Calculated properties

According to PBEsol ΔSCF on r2SCAN geometries, Be on Ga's site next to Sn on Ga's site in zinc-blende GaAs in F-43m (charge 0, atom: Be with 4 As at 2.29 to 2.30 Å, part of the defect) (remark: such values missed their lab check, which had only other elements; one k-point can split like atoms by about 0.3 eV; less sure, as charge may have moved towards the hole) has a Be 1s BE shift referenced to the beryllium-on-gallium defect with charge -1 of 0.24 eV.